Within HSE06, In2GeIBrCl2 (space group I4mm) is found to have a calculated band gap of 1.91 eV. Within r²SCAN, Bi2Sn3In7 (space group P2/m) is found to have a first-neighbor distance r(In–In) of 3.00 Å, a minimum In–Sn interatomic distance of 3.08 Å, a minimum In–Bi interatomic distance of 3.12 Å and a first-neighbor distance r(Sn–Sn) of 3.24 Å. Within r²SCAN, MnNi6Sb (space group P-6m2) is found to have a modulus of rigidity of 70.4 GPa, a modulus of elasticity in tension of 187 GPa, a Poisson ratio (ν) of 0.33, a mass density of 9.18 g/cm^3, a K of 178 GPa and a universal elastic anisotropy (AU) of 0.11. Within r2SCAN+rVV10, Li2KAsSe4 (space group I-42m) is found to have a potassium electric field gradient (Vzz) of 0.17 ×10²¹ V/m², an electric field gradient asymmetry η at the potassium nucleus of 0.00, a magnitude of the K quadrupole coupling constant of 0.247 MHz, a position of the highest-frequency peak in the potassium NQR spectrum of 0.124 MHz, a lithium electric field gradient (Vzz) of 0.137 ×10²¹ V/m² and an electric field gradient asymmetry η at the lithium nucleus of 0.00.